Relaxed structures from a DFT study of the etch step (*NH)2(*O)SiF + HF(g) + H2O(g) → (*NH)2SiF2 + *OH + H2O(g) (HF breaking the Si-O back bond, with H2O as the proton's relay; NH in place of two of the site's O neighbours) on α-cristobalite SiO2(101) with 4.9 single silanols per nm²

They can include metastable forms, forms that only their symmetry keeps from distorting, and reference structures, such as a clean host or a free molecule. Many lattices were held, and may come from another functional. Learned potentials proposed many of the starting structures, and made any amorphous part.

A slab (2 F, 20 H, 2 N, 62 O and 32 Si atoms), relaxed in r2SCAN+rVV10 with the first 40 atoms held:
118
Lattice="12.8567 0 0 -2.0524 12.6918 0 0 0 25" pbc="T T F"
H 7.08 2.814 6
H 3.353 5.987 6
H -0.375 9.16 6
H 8.755 12.333 6
H 1.73 0.184 6.474
H 10.859 3.357 6.474
H 7.132 6.53 6.474
H 3.405 9.703 6.474
O 5.86 1.102 7.332
O 2.133 4.275 7.332
O 11.262 7.448 7.332
O 7.535 10.621 7.332
Si 6.589 2.542 7.355
Si 2.862 5.715 7.355
Si -0.866 8.888 7.355
Si 8.264 12.061 7.355
Si 2.254 0.295 7.843
O 9.267 0.518 7.774
Si 11.383 3.467 7.843
O 5.539 3.691 7.774
Si 7.656 6.64 7.843
O 1.812 6.864 7.774
Si 3.929 9.813 7.843
O 10.941 10.037 7.774
O 0 2.816 7.898
O 9.129 5.989 7.898
O 5.402 9.162 7.898
O 1.675 12.335 7.898
Si 5.232 0.017 8.345
O 2.383 1.84 8.29
Si 1.505 3.19 8.345
O 11.512 5.013 8.29
Si 10.634 6.363 8.345
O 7.785 8.186 8.29
Si 6.907 9.536 8.345
O 4.058 11.358 8.29
O 7.806 2.577 8.414
O 4.078 5.75 8.414
O 0.351 8.923 8.414
O 9.481 12.096 8.414
Si 10.774 11.237 8.846
Si 9.104 1.716 8.856
O 10.408 2.672 8.866
Si 5.379 4.892 8.851
O 6.681 5.849 8.867
Si 1.651 8.067 8.857
O 2.957 9.019 8.868
O -0.773 12.186 8.869
O 5.23 0.619 9.843
O 1.573 3.885 9.798
O 10.68 7.02 9.816
O 6.917 10.171 9.826
O 10.503 10.662 10.328
O 8.916 1.139 10.36
O 5.208 4.31 10.353
O 1.471 7.505 10.366
O 0.312 2.111 11.195
O 9.216 5.357 11.2
Si 4.635 0.379 11.33
Si 0.96 3.588 11.252
Si 10.017 6.762 11.257
O 5.538 8.47 11.279
Si 6.277 9.915 11.28
O 1.86 11.624 11.363
O 3.575 1.576 11.642
O -0.136 4.717 11.614
O 9.008 7.966 11.614
O 5.223 11.089 11.63
Si 9.542 1.36 11.843
Si 11.098 10.814 11.823
Si 5.731 4.486 11.875
Si 1.949 7.672 11.906
O -0.303 10.124 11.86
O 11.045 0.788 11.971
O 7.211 3.877 12.092
O 3.431 7.062 12.125
O 9.649 2.946 12.168
O -1.548 12.364 12.23
Si 12.585 1.083 12.308
Si 8.759 4.28 12.327
O 5.809 6.043 12.291
O 2.133 3.674 12.366
O 11.182 6.738 12.381
Si 4.977 7.423 12.384
O 2.048 9.212 12.38
O 7.465 9.967 12.379
Si 1.16 10.574 12.391
N 5.86 0.493 12.513
Si -0.367 5.858 12.743
Si 8.778 9.099 12.749
Si 3.389 2.737 12.756
O 4.737 3.636 12.837
O 0.918 6.836 12.838
O 10.07 10.071 12.836
Si 5.172 12.22 12.797
H 5.982 1.424 12.902
N 8.61 0.491 12.968
H 9.142 0.26 13.801
O -0.1 1.766 13.781
O 8.971 4.935 13.804
O 5.154 8.077 13.875
O 0.962 11.188 13.859
H 9.881 4.912 14.136
H 0.787 1.699 14.167
O 2.991 2.108 14.205
O -0.734 5.144 14.163
H 6.069 8.195 14.176
O 8.402 8.397 14.17
F 5.086 11.411 14.168
H -0.363 4.267 14.316
H 8.815 7.549 14.372
H 1.687 11.483 14.446
H 3.529 1.403 14.58
H 4.074 9.18 14.946
H 2.683 8.993 15.593
O 3.479 9.535 15.635
H 3.153 10.972 15.634
F 2.766 11.885 15.612

A slab (2 F, 20 H, 2 N, 62 O and 32 Si atoms), relaxed in r2SCAN+rVV10 with the first 40 atoms held:
118
Lattice="12.8567 0 0 -2.0524 12.6918 0 0 0 25" pbc="T T F"
H 7.08 2.814 6
H 3.353 5.987 6
H -0.375 9.16 6
H 8.755 12.333 6
H 1.73 0.184 6.474
H 10.859 3.357 6.474
H 7.132 6.53 6.474
H 3.405 9.703 6.474
O 5.86 1.102 7.332
O 2.133 4.275 7.332
O 11.262 7.448 7.332
O 7.535 10.621 7.332
Si 6.589 2.542 7.355
Si 2.862 5.715 7.355
Si -0.866 8.888 7.355
Si 8.264 12.061 7.355
Si 2.254 0.295 7.843
O 9.267 0.518 7.774
Si 11.383 3.467 7.843
O 5.539 3.691 7.774
Si 7.656 6.64 7.843
O 1.812 6.864 7.774
Si 3.929 9.813 7.843
O 10.941 10.037 7.774
O 0 2.816 7.898
O 9.129 5.989 7.898
O 5.402 9.162 7.898
O 1.675 12.335 7.898
Si 5.232 0.017 8.345
O 2.383 1.84 8.29
Si 1.505 3.19 8.345
O 11.512 5.013 8.29
Si 10.634 6.363 8.345
O 7.785 8.186 8.29
Si 6.907 9.536 8.345
O 4.058 11.358 8.29
O 7.806 2.577 8.414
O 4.078 5.75 8.414
O 0.351 8.923 8.414
O 9.481 12.096 8.414
Si 5.38 4.889 8.849
Si 1.651 8.064 8.847
Si 9.106 1.715 8.865
O 10.411 2.67 8.866
O 6.679 5.851 8.867
O 2.952 9.023 8.872
Si 10.784 11.241 8.852
O -0.772 12.196 8.869
O 5.094 0.717 9.771
O 1.607 3.859 9.812
O 10.717 7.024 9.812
O 6.849 10.212 9.82
O 5.222 4.284 10.343
O 1.473 7.458 10.338
O 8.919 1.155 10.379
O 10.622 10.67 10.359
O 0.396 2.042 11.206
O 9.367 5.28 11.195
Si 4.838 0.459 11.344
H 6.928 1.157 11.295
Si 1.041 3.521 11.276
Si 10.114 6.71 11.268
O 5.661 8.44 11.287
Si 6.322 9.933 11.329
O 2.098 11.682 11.571
O -0.066 4.634 11.661
O 9.079 7.875 11.66
O 3.693 1.519 11.827
Si 5.825 4.456 11.837
Si 2.039 7.576 11.846
O 11.092 0.725 11.882
Si 9.574 1.293 11.877
O -0.129 10.215 11.945
Si -1.636 10.801 11.859
O 5.223 10.949 11.901
N 6.355 0.723 12.012
O 7.303 3.839 11.983
O 3.531 6.961 11.991
O 9.717 2.88 12.215
O 5.961 6.019 12.223
Si 12.601 1.048 12.305
Si 8.837 4.222 12.308
Si 5.064 7.347 12.299
O 2.188 9.12 12.303
O 7.63 9.979 12.288
O -1.503 12.341 12.343
O 2.207 3.593 12.395
O 11.309 6.714 12.361
Si 1.388 10.519 12.419
Si 8.874 9.068 12.734
Si 3.521 2.758 12.84
Si -0.27 5.807 12.758
O 1.042 6.759 12.825
O 10.225 9.968 12.833
O 4.818 3.721 12.865
N 8.734 0.393 13.04
Si 5.17 12.24 12.979
H 7.341 12.636 13.666
O -0.178 1.775 13.772
O 8.975 4.908 13.783
O 5.156 7.922 13.85
O 1.488 10.849 14.033
F 3.814 12.213 13.971
H 9.86 4.86 14.171
O -0.635 5.133 14.196
H 6.064 8.087 14.158
O 8.439 8.419 14.17
H 1.632 11.778 14.245
H 0.64 1.637 14.264
H -0.342 4.221 14.314
F 5.78 11.176 14.305
O 3.209 2.218 14.351
H 8.828 7.564 14.386
H 4.192 8.973 14.542
H 3.028 10.15 14.639
H 4.646 10.49 14.794
H 3.963 2.149 14.942
O 3.882 9.808 15.023

A slab (2 F, 20 H, 2 N, 62 O and 32 Si atoms), relaxed in r2SCAN+rVV10 with the first 40 atoms held:
118
Lattice="12.8567 0 0 -2.0524 12.6918 0 0 0 25" pbc="T T F"
H 7.08 2.814 6
H 3.353 5.987 6
H -0.375 9.16 6
H 8.755 12.333 6
H 1.73 0.184 6.474
H 10.859 3.357 6.474
H 7.132 6.53 6.474
H 3.405 9.703 6.474
O 5.86 1.102 7.332
O 2.133 4.275 7.332
O 11.262 7.448 7.332
O 7.535 10.621 7.332
Si 6.589 2.542 7.355
Si 2.862 5.715 7.355
Si -0.866 8.888 7.355
Si 8.264 12.061 7.355
Si 2.254 0.295 7.843
O 9.267 0.518 7.774
Si 11.383 3.467 7.843
O 5.539 3.691 7.774
Si 7.656 6.64 7.843
O 1.812 6.864 7.774
Si 3.929 9.813 7.843
O 10.941 10.037 7.774
O 0 2.816 7.898
O 9.129 5.989 7.898
O 5.402 9.162 7.898
O 1.675 12.335 7.898
Si 5.232 0.017 8.345
O 2.383 1.84 8.29
Si 1.505 3.19 8.345
O 11.512 5.013 8.29
Si 10.634 6.363 8.345
O 7.785 8.186 8.29
Si 6.907 9.536 8.345
O 4.058 11.358 8.29
O 7.806 2.577 8.414
O 4.078 5.75 8.414
O 0.351 8.923 8.414
O 9.481 12.096 8.414
Si 1.651 8.065 8.847
Si 10.78 11.24 8.849
Si 9.102 1.713 8.865
O 10.407 2.669 8.863
Si 5.379 4.89 8.856
O 6.681 5.847 8.863
O 2.957 9.022 8.875
O -0.773 12.193 8.866
O 5.188 0.663 9.821
O 1.564 3.88 9.801
O 10.667 7.035 9.813
O 6.927 10.159 9.83
O 1.468 7.468 10.338
O 10.574 10.669 10.345
O 8.914 1.136 10.376
O 5.205 4.317 10.36
O 0.175 2.207 11.214
O 5.716 8.247 11.216
Si 6.26 9.775 11.243
Si 4.619 0.427 11.32
Si 0.915 3.642 11.25
O 9.1 5.523 11.255
Si 9.995 6.866 11.265
O 1.791 11.688 11.311
O 4.961 10.71 11.529
O -0.118 4.836 11.586
O 9.052 8.13 11.597
H 4.11 10.253 11.588
O 3.555 1.575 11.718
Si 9.518 1.478 11.851
Si 5.733 4.425 11.89
Si 1.986 7.684 11.855
Si -1.745 10.899 11.856
H 4.519 12.375 11.852
O 9.721 3.086 11.957
O -0.299 10.206 12.037
O 10.973 0.802 12.063
O 7.223 3.818 12.053
O 3.464 7.056 12.057
O 2.138 9.262 12.195
O -1.553 12.467 12.195
N 5.992 0.408 12.311
Si 12.521 1.15 12.334
Si 8.744 4.328 12.292
O 2.081 3.68 12.372
O 5.83 5.953 12.392
O 11.172 6.819 12.379
Si 5.022 7.335 12.368
O 7.39 10.028 12.371
Si 1.231 10.61 12.394
Si -0.36 5.957 12.731
Si 8.753 9.231 12.746
Si 3.345 2.764 12.793
O 4.685 3.652 12.84
O 0.928 6.94 12.83
O 10.018 10.234 12.856
N 8.577 0.86 13.136
Si 6.953 0.817 13.614
H 9.191 0.443 13.829
O -0.134 1.803 13.813
O 8.949 4.839 13.82
O 5.127 8.1 13.808
O 1.381 11.169 13.892
H 9.863 4.86 14.136
H 0.768 1.771 14.168
O 2.904 2.166 14.243
O -0.717 5.241 14.15
H 6.02 8.209 14.168
O 8.379 8.526 14.165
H -0.285 4.402 14.346
F 6.401 2.092 14.369
H 2.098 10.731 14.428
H 8.946 7.825 14.5
H 3.437 1.467 14.638
H 3.871 9.314 14.708
F 4.887 12.411 14.787
O 3.415 10.04 15.165
H 4.062 10.757 15.195

A slab (2 F, 20 H, 2 N, 62 O and 32 Si atoms), relaxed in r2SCAN+rVV10 with the first 40 atoms held:
118
Lattice="12.8567 0 0 -2.0524 12.6918 0 0 0 25" pbc="T T F"
H 7.08 2.814 6
H 3.353 5.987 6
H -0.375 9.16 6
H 8.755 12.333 6
H 1.73 0.184 6.474
H 10.859 3.357 6.474
H 7.132 6.53 6.474
H 3.405 9.703 6.474
O 5.86 1.102 7.332
O 2.133 4.275 7.332
O 11.262 7.448 7.332
O 7.535 10.621 7.332
Si 6.589 2.542 7.355
Si 2.862 5.715 7.355
Si -0.866 8.888 7.355
Si 8.264 12.061 7.355
Si 2.254 0.295 7.843
O 9.267 0.518 7.774
Si 11.383 3.467 7.843
O 5.539 3.691 7.774
Si 7.656 6.64 7.843
O 1.812 6.864 7.774
Si 3.929 9.813 7.843
O 10.941 10.037 7.774
O 0 2.816 7.898
O 9.129 5.989 7.898
O 5.402 9.162 7.898
O 1.675 12.335 7.898
Si 5.232 0.017 8.345
O 2.383 1.84 8.29
Si 1.505 3.19 8.345
O 11.512 5.013 8.29
Si 10.634 6.363 8.345
O 7.785 8.186 8.29
Si 6.907 9.536 8.345
O 4.058 11.358 8.29
O 7.806 2.577 8.414
O 4.078 5.75 8.414
O 0.351 8.923 8.414
O 9.481 12.096 8.414
Si 10.774 11.24 8.843
Si 9.105 1.716 8.858
O 10.409 2.672 8.866
Si 5.379 4.891 8.855
O 6.68 5.848 8.865
Si 1.651 8.066 8.856
O 2.955 9.02 8.867
O -0.771 12.185 8.869
O 5.251 0.613 9.848
O 1.559 3.884 9.797
O 10.681 7.024 9.814
O 6.919 10.164 9.83
O 5.205 4.295 10.35
O 10.49 10.684 10.331
O 8.933 1.137 10.363
O 1.457 7.514 10.364
O 0.314 2.095 11.2
Si 0.947 3.583 11.25
O 9.221 5.347 11.188
Si 4.616 0.378 11.317
Si 10.016 6.754 11.252
O 5.535 8.459 11.28
Si 6.28 9.895 11.284
O 1.775 11.643 11.28
O 3.565 1.578 11.634
O -0.152 4.706 11.619
O 9.003 7.957 11.608
O 5.231 11.08 11.632
Si 11.072 10.811 11.828
Si 9.545 1.362 11.852
Si 5.728 4.476 11.875
Si 1.95 7.664 11.903
O -0.332 10.109 11.864
O 11.049 0.785 12.007
O 7.212 3.873 12.084
O 3.428 7.056 12.09
O 9.652 2.947 12.181
Si 12.591 1.084 12.329
Si 8.754 4.281 12.323
O 5.806 6.034 12.276
Si 1.152 10.562 12.311
O -1.538 12.354 12.276
O 2.121 3.669 12.356
O 11.18 6.738 12.375
Si 4.972 7.414 12.395
O 2.034 9.218 12.368
O 7.461 9.947 12.391
N 5.808 0.417 12.533
Si -0.372 5.857 12.744
Si 3.381 2.741 12.757
O 4.728 3.636 12.84
O 0.915 6.831 12.829
Si 8.771 9.074 12.758
O 10.051 10.068 12.84
Si 5.167 12.214 12.786
N 8.598 0.492 12.961
H 5.738 1.189 13.19
H 9.094 0.31 13.827
O -0.074 1.771 13.796
O 8.963 4.958 13.792
O 1.121 11.208 13.822
O 5.104 8.048 13.878
H 0.673 12.062 13.886
H 0.83 1.793 14.147
H 9.868 4.925 14.138
O 2.98 2.066 14.177
O -0.748 5.156 14.166
H 5.992 8.206 14.221
O 8.438 8.362 14.18
F 5.105 11.437 14.193
H 8.757 7.461 14.316
H -0.348 4.299 14.355
H 3.711 1.78 14.774
H 2.264 11.215 15.19
F 5.054 1.206 15.481
H 3.76 11.187 15.55
H 5.022 0.205 15.682
O 2.907 11.52 15.865

A slab (2 F, 20 H, 2 N, 62 O and 32 Si atoms), relaxed in r2SCAN+rVV10 with the first 40 atoms held:
118
Lattice="12.8567 0 0 -2.0524 12.6918 0 0 0 25" pbc="T T F"
H 7.08 2.814 6
H 3.353 5.987 6
H -0.375 9.16 6
H 8.755 12.333 6
H 1.73 0.184 6.474
H 10.859 3.357 6.474
H 7.132 6.53 6.474
H 3.405 9.703 6.474
O 5.86 1.102 7.332
O 2.133 4.275 7.332
O 11.262 7.448 7.332
O 7.535 10.621 7.332
Si 6.589 2.542 7.355
Si 2.862 5.715 7.355
Si -0.866 8.888 7.355
Si 8.264 12.061 7.355
Si 2.254 0.295 7.843
O 9.267 0.518 7.774
Si 11.383 3.467 7.843
O 5.539 3.691 7.774
Si 7.656 6.64 7.843
O 1.812 6.864 7.774
Si 3.929 9.813 7.843
O 10.941 10.037 7.774
O 0 2.816 7.898
O 9.129 5.989 7.898
O 5.402 9.162 7.898
O 1.675 12.335 7.898
Si 5.232 0.017 8.345
O 2.383 1.84 8.29
Si 1.505 3.19 8.345
O 11.512 5.013 8.29
Si 10.634 6.363 8.345
O 7.785 8.186 8.29
Si 6.907 9.536 8.345
O 4.058 11.358 8.29
O 7.806 2.577 8.414
O 4.078 5.75 8.414
O 0.351 8.923 8.414
O 9.481 12.096 8.414
Si 10.777 11.239 8.847
Si 9.105 1.717 8.857
O 10.409 2.672 8.866
Si 5.379 4.892 8.854
O 6.68 5.849 8.865
Si 1.65 8.064 8.853
O 2.953 9.021 8.868
O -0.771 12.188 8.868
O 5.218 0.62 9.844
O 1.563 3.902 9.787
O 10.682 7.026 9.813
O 6.909 10.171 9.829
O 1.456 7.477 10.347
O 10.534 10.676 10.34
O 8.933 1.14 10.364
O 5.211 4.302 10.354
O 0.344 2.115 11.202
Si 0.957 3.61 11.242
O 9.211 5.371 11.197
Si 4.627 0.416 11.336
Si 10.017 6.773 11.254
O 5.525 8.479 11.286
Si 6.276 9.912 11.288
O 1.812 11.675 11.389
O -0.16 4.717 11.605
O 9.014 7.984 11.606
O 5.23 11.098 11.648
O 3.578 1.613 11.669
Si 9.562 1.376 11.844
Si 11.103 10.829 11.845
Si 5.74 4.495 11.875
Si 1.958 7.637 11.879
O -0.301 10.131 11.932
O 11.067 0.809 11.987
O 7.217 3.876 12.091
O 3.437 7.024 12.071
O 9.66 2.963 12.162
Si 12.608 1.105 12.324
O 2.142 3.736 12.333
Si 8.76 4.292 12.325
O 5.833 6.054 12.268
O 2.064 9.192 12.307
O -1.529 12.378 12.262
O 11.182 6.751 12.377
Si 4.969 7.418 12.388
O 7.464 9.967 12.387
Si 1.196 10.549 12.377
N 5.866 0.508 12.503
Si -0.373 5.861 12.739
Si 3.378 2.794 12.77
O 0.921 6.826 12.823
Si 8.78 9.102 12.755
O 10.06 10.093 12.842
Si 5.183 12.251 12.785
O 4.743 3.665 12.853
N 8.626 0.507 12.967
H 5.924 1.4 12.986
H 9.142 0.297 13.815
O -0.073 1.798 13.79
O 8.973 4.95 13.801
O 5.085 8.049 13.876
O 1.226 11.047 13.927
H 0.832 1.81 14.143
H 9.883 4.928 14.135
H 1.37 11.979 14.143
O 2.914 2.195 14.203
O -0.749 5.151 14.158
H 5.975 8.192 14.223
O 8.437 8.391 14.177
F 5.081 11.48 14.195
H -0.362 4.285 14.332
H 8.793 7.509 14.335
H 3.509 1.643 14.741
H 2.414 10.449 15.381
F 4.434 0.424 15.464
H 3.909 10.757 15.536
H 2.714 12.19 15.759
O 3.055 10.871 15.982

A slab (2 F, 20 H, 2 N, 62 O and 32 Si atoms), relaxed in r2SCAN+rVV10 with the first 40 atoms held:
118
Lattice="12.8567 0 0 -2.0524 12.6918 0 0 0 25" pbc="T T F"
H 7.08 2.814 6
H 3.353 5.987 6
H -0.375 9.16 6
H 8.755 12.333 6
H 1.73 0.184 6.474
H 10.859 3.357 6.474
H 7.132 6.53 6.474
H 3.405 9.703 6.474
O 5.86 1.102 7.332
O 2.133 4.275 7.332
O 11.262 7.448 7.332
O 7.535 10.621 7.332
Si 6.589 2.542 7.355
Si 2.862 5.715 7.355
Si -0.866 8.888 7.355
Si 8.264 12.061 7.355
Si 2.254 0.295 7.843
O 9.267 0.518 7.774
Si 11.383 3.467 7.843
O 5.539 3.691 7.774
Si 7.656 6.64 7.843
O 1.812 6.864 7.774
Si 3.929 9.813 7.843
O 10.941 10.037 7.774
O 0 2.816 7.898
O 9.129 5.989 7.898
O 5.402 9.162 7.898
O 1.675 12.335 7.898
Si 5.232 0.017 8.345
O 2.383 1.84 8.29
Si 1.505 3.19 8.345
O 11.512 5.013 8.29
Si 10.634 6.363 8.345
O 7.785 8.186 8.29
Si 6.907 9.536 8.345
O 4.058 11.358 8.29
O 7.806 2.577 8.414
O 4.078 5.75 8.414
O 0.351 8.923 8.414
O 9.481 12.096 8.414
Si 10.776 11.242 8.84
Si 9.105 1.715 8.857
O 10.408 2.672 8.865
Si 5.377 4.889 8.853
O 6.678 5.848 8.868
Si 1.65 8.066 8.854
O 2.957 9.019 8.869
O -0.769 12.186 8.868
O 5.257 0.631 9.837
O 1.579 3.896 9.789
O 10.661 7.013 9.823
O 6.912 10.149 9.839
O 5.187 4.287 10.344
O 10.515 10.688 10.331
O 8.944 1.117 10.357
O 1.448 7.512 10.361
O 0.35 2.091 11.173
Si 0.983 3.578 11.243
Si 4.669 0.37 11.319
O 9.228 5.363 11.254
Si 10.037 6.762 11.289
O 5.596 8.44 11.347
Si 6.333 9.884 11.32
O 1.911 11.597 11.307
O 3.573 1.525 11.645
O -0.122 4.686 11.624
O 9.049 7.975 11.675
O 5.267 11.05 11.688
Si 9.587 1.351 11.832
O -0.256 10.131 11.809
Si -1.713 10.828 11.808
Si 5.739 4.424 11.861
Si 1.969 7.63 11.889
O 11.092 0.77 11.97
O 7.223 3.809 12.013
O 3.452 7.004 12.021
O 9.688 2.938 12.138
Si 12.629 1.084 12.303
O 2.168 3.652 12.338
Si 8.752 4.242 12.328
O 5.807 5.973 12.306
Si 1.222 10.535 12.314
O -1.467 12.373 12.251
O 11.233 6.727 12.376
Si 4.985 7.362 12.383
O 2.076 9.172 12.389
O 7.534 9.96 12.395
N 5.887 0.471 12.506
Si 3.397 2.693 12.764
O 4.766 3.562 12.839
Si -0.338 5.829 12.758
O 0.962 6.794 12.836
Si 8.861 9.123 12.81
O 10.15 10.101 12.844
Si 5.214 12.226 12.8
N 8.651 0.493 12.963
H 5.958 1.382 12.952
H 9.154 0.321 13.828
O -0.057 1.781 13.768
O 8.838 4.815 13.84
O 1.162 11.18 13.824
O 5.17 8.026 13.858
H 0.696 12.026 13.881
H 0.843 1.795 14.134
O 2.963 2.037 14.178
H 9.713 5.02 14.193
O -0.682 5.122 14.18
F 5.111 11.49 14.228
H -0.395 4.208 14.294
O 8.718 8.519 14.3
H 7.902 8.052 14.502
H 4.782 7.577 14.613
H 3.64 1.774 14.851
H 2.287 11.242 15.216
H 3.787 11.375 15.517
H 4.841 0.256 15.92
F 4.745 1.264 15.867
O 2.915 11.546 15.904

A slab (2 F, 20 H, 2 N, 62 O and 32 Si atoms), relaxed in r2SCAN+rVV10 with the first 40 atoms held:
118
Lattice="12.8567 0 0 -2.0524 12.6918 0 0 0 25" pbc="T T F"
H 7.08 2.814 6
H 3.353 5.987 6
H -0.375 9.16 6
H 8.755 12.333 6
H 1.73 0.184 6.474
H 10.859 3.357 6.474
H 7.132 6.53 6.474
H 3.405 9.703 6.474
O 5.86 1.102 7.332
O 2.133 4.275 7.332
O 11.262 7.448 7.332
O 7.535 10.621 7.332
Si 6.589 2.542 7.355
Si 2.862 5.715 7.355
Si -0.866 8.888 7.355
Si 8.264 12.061 7.355
Si 2.254 0.295 7.843
O 9.267 0.518 7.774
Si 11.383 3.467 7.843
O 5.539 3.691 7.774
Si 7.656 6.64 7.843
O 1.812 6.864 7.774
Si 3.929 9.813 7.843
O 10.941 10.037 7.774
O 0 2.816 7.898
O 9.129 5.989 7.898
O 5.402 9.162 7.898
O 1.675 12.335 7.898
Si 5.232 0.017 8.345
O 2.383 1.84 8.29
Si 1.505 3.19 8.345
O 11.512 5.013 8.29
Si 10.634 6.363 8.345
O 7.785 8.186 8.29
Si 6.907 9.536 8.345
O 4.058 11.358 8.29
O 7.806 2.577 8.414
O 4.078 5.75 8.414
O 0.351 8.923 8.414
O 9.481 12.096 8.414
Si 10.777 11.239 8.849
Si 9.103 1.716 8.858
O 10.408 2.671 8.867
Si 5.378 4.89 8.851
O 6.679 5.849 8.867
Si 1.652 8.067 8.86
O 2.958 9.018 8.867
O -0.773 12.189 8.867
O 5.256 0.647 9.822
O 1.57 3.885 9.799
O 10.669 7.013 9.82
O 6.894 10.17 9.83
O 5.196 4.294 10.347
O 10.534 10.676 10.341
O 8.909 1.139 10.362
O 1.47 7.527 10.377
O 0.258 2.141 11.192
Si 0.934 3.608 11.246
O 9.163 5.381 11.212
Si 4.614 0.409 11.284
Si 9.988 6.774 11.257
O 5.511 8.486 11.302
Si 6.249 9.933 11.286
O 1.82 11.659 11.279
O 3.541 1.606 11.542
O -0.146 4.758 11.589
O 8.996 7.999 11.597
O 5.195 11.105 11.644
Si 9.502 1.373 11.856
Si 5.689 4.472 11.879
Si 1.922 7.709 11.926
Si 11.089 10.852 11.851
O 11.007 0.808 12.012
O -0.307 10.185 11.964
O 7.171 3.877 12.12
O 9.611 2.964 12.166
O 3.398 7.091 12.169
Si 12.546 1.124 12.322
Si 8.718 4.295 12.337
O 5.762 6.035 12.272
O -1.579 12.408 12.256
O 2.096 3.674 12.374
O 11.145 6.745 12.388
Si 4.955 7.425 12.392
O 2.029 9.253 12.389
O 7.441 9.987 12.381
Si 1.193 10.645 12.383
N 5.821 0.533 12.476
Si 3.346 2.704 12.715
Si -0.391 5.877 12.739
Si 8.758 9.122 12.741
O 4.683 3.624 12.833
O 0.878 6.874 12.844
O 10.043 10.102 12.84
Si 5.112 12.248 12.801
H 5.93 1.459 12.879
N 8.558 0.512 12.977
H 9.072 0.306 13.828
O -0.123 1.827 13.785
O 8.938 4.947 13.815
O 1.259 11.437 13.79
O 5.177 8.036 13.897
H 0.777 1.784 14.145
O 2.971 1.942 14.106
H 9.851 4.928 14.14
O -0.746 5.127 14.143
H 3.243 1.012 14.177
H -0.418 4.225 14.248
H 6.093 8.228 14.154
O 8.378 8.403 14.154
F 4.965 11.476 14.186
H 8.788 7.554 14.351
H 1.287 10.894 14.612
H 4.03 8.451 15.16
F 1.388 9.847 15.842
O 3.451 8.538 15.949
H 2.233 9.33 15.858
H 3.275 7.639 16.241

A slab (2 F, 18 H, 2 N, 61 O and 32 Si atoms), relaxed in r2SCAN+rVV10 with the first 40 atoms held:
115
Lattice="12.8567 0 0 -2.0524 12.6918 0 0 0 25" pbc="T T F"
H 7.08 2.814 6
H 3.353 5.987 6
H -0.375 9.16 6
H 8.755 12.333 6
H 1.73 0.184 6.474
H 10.859 3.357 6.474
H 7.132 6.53 6.474
H 3.405 9.703 6.474
O 5.86 1.102 7.332
O 2.133 4.275 7.332
O 11.262 7.448 7.332
O 7.535 10.621 7.332
Si 6.589 2.542 7.355
Si 2.862 5.715 7.355
Si -0.866 8.888 7.355
Si 8.264 12.061 7.355
Si 2.254 0.295 7.843
O 9.267 0.518 7.774
Si 11.383 3.467 7.843
O 5.539 3.691 7.774
Si 7.656 6.64 7.843
O 1.812 6.864 7.774
Si 3.929 9.813 7.843
O 10.941 10.037 7.774
O 0 2.816 7.898
O 9.129 5.989 7.898
O 5.402 9.162 7.898
O 1.675 12.335 7.898
Si 5.232 0.017 8.345
O 2.383 1.84 8.29
Si 1.505 3.19 8.345
O 11.512 5.013 8.29
Si 10.634 6.363 8.345
O 7.785 8.186 8.29
Si 6.907 9.536 8.345
O 4.058 11.358 8.29
O 7.806 2.577 8.414
O 4.078 5.75 8.414
O 0.351 8.923 8.414
O 9.481 12.096 8.414
Si 10.78 11.24 8.844
Si 9.1 1.711 8.863
O 10.406 2.664 8.871
Si 5.379 4.897 8.851
O 6.682 5.848 8.865
Si 1.649 8.067 8.854
O 2.954 9.02 8.864
O -0.77 12.192 8.864
O 5.274 0.611 9.849
O 1.555 3.898 9.791
O 10.617 7.017 9.822
O 7.009 10.138 9.825
O 10.576 10.671 10.337
O 8.87 1.087 10.356
O 5.189 4.341 10.356
O 1.432 7.522 10.36
H 5.455 11.981 10.738
O 0.149 2.217 11.166
Si 0.871 3.661 11.224
Si 6.253 10 11.243
Si 4.659 0.513 11.345
O 9.114 5.46 11.3
Si 9.948 6.85 11.284
O 5.418 8.616 11.338
O 5.191 11.233 11.292
O 3.557 1.708 11.512
O -0.183 4.837 11.548
O 1.902 11.76 11.507
O 8.98 8.099 11.617
Si -1.754 10.919 11.845
Si 9.448 1.372 11.865
Si 5.661 4.578 11.888
Si 1.918 7.699 11.895
O 10.958 0.813 12.018
O -0.284 10.272 12.02
O 9.522 2.976 12.063
O 7.115 3.921 12.146
O 3.391 7.069 12.078
O -1.575 12.49 12.184
Si 12.497 1.173 12.297
O 5.775 6.139 12.269
O 2.046 9.25 12.343
O 2.019 3.704 12.365
Si 8.672 4.317 12.367
O 11.14 6.83 12.379
Si 4.915 7.5 12.403
O 7.391 10.052 12.395
N 5.841 0.86 12.53
Si 1.231 10.641 12.457
H 5.928 1.872 12.637
Si 3.315 2.8 12.694
Si -0.42 5.934 12.724
O 4.617 3.761 12.828
O 0.87 6.908 12.842
Si 8.748 9.229 12.769
O 10.028 10.226 12.831
N 8.591 0.509 13.061
Si 7.002 0.178 13.553
H 9.275 0.102 13.696
O -0.159 1.85 13.768
O 8.876 4.831 13.885
O 5.154 8.048 13.914
F 4.715 11.331 13.892
O 1.311 11.271 13.958
H 0.745 1.814 14.117
O 2.933 2.064 14.097
O -0.774 5.174 14.118
H 4.917 8.963 14.102
H -0.435 4.279 14.242
H 9.774 5.027 14.185
O 8.61 8.589 14.245
H 3.476 1.32 14.381
H 7.803 8.102 14.444
H 1.05 10.715 14.696
F 6.798 0.853 14.981
